Computed values

Formula; Symmetry; Case; lab value; Functional; Remark; Electron work function [eV]
Li2CuO2; Immm; (010) surface, 3.7 Å film; -; DFT-PBEsol; -; 2.81
WC-type WN (11-20); -; 10.0 Å film; WN (phase not stated): work function 5 eV; WC; -; 4.54
ZrSnSe2Te2; Pm; two-dimensional crystal, 1 layer; -; DFT-PBE; doubtful; 5.32
rutile WO2 (001); -; 8.0 Å film; WO2 (P21/c): work function 4.95 eV; DFT (LDA); -; 3.95
Ni2GeSi; Pmc21; (010) surface, 5.6 Å film; -; DFT (LDA); -; 4.72
Pb2CGe; P63mc; (10-10) surface, 10.7 Å film; -; DFT-PBEsol; -; 4.26
Ru2CoPtAl4 (110); P4/mmm; 4.2 Å film; -; DFT (r2SCAN); -; 4.80
CoCu (100); C2/m; 8.2 Å film; -; DFT-PBE; -; 4.82